Simulation summary

Q: What does DFT (r2SCAN) give for TaNbZn₄Tl₂ (P4/mmm, #123) (1:1 superlattice)?
A: The RI at 589 nm is 4.222, the RI at 193 nm is 1.434 and the extinction coefficient at 193 nm is 3.206.

Task: estimate the DFT (r2SCAN) result for LaGaTe₂ (Pmn2₁, #31) (remark: doubtful).
Answer: RI at 589 nm 4.807

As measured, CrN (carlsbergite, Fm-3m) has a refractive index of 2.439 (film, at 800 nm, spectroscopic ellipsometry).
Q: What does DFT (r2SCAN) give for CrN (Pnma, #62)?
A: The RI at 589 nm is 3.294, the RI at 193 nm is 2.472 and the extinction coefficient at 193 nm is 2.242.

Task: estimate the DFT (r2SCAN) result for Hf₂Ga (I4/mcm, #140).
Answer: RI at 589 nm 2.790 and extinction coefficient at 193 nm 2.209

Task: estimate the DFT (r2SCAN) result for HfTaMn₂ (P4/mmm, #123) (remark: doubtful: two programs disagree under PBEsol).
Answer: RI at 589 nm 4.786, extinction coefficient at 589 nm 2.680 and extinction coefficient at 193 nm 2.941

Q: What does r2SCAN-L give for CdHgSn₂Se₂ (Pmma, #51) (2:2 superlattice) (remark: doubtful)?
A: The RI at 589 nm is 4.056.

Q: What does DFT (PBEsol) give for SnWO₄ (I4₁md, #109)?
A: The RI at 589 nm is 0.945, the RI at 193 nm is 1.531 and the extinction coefficient at 193 nm is 0.972.

Task: estimate the mBEEF result for AgBi (Pmma) (remark: doubtful).
Answer: RI at 589 nm 2.051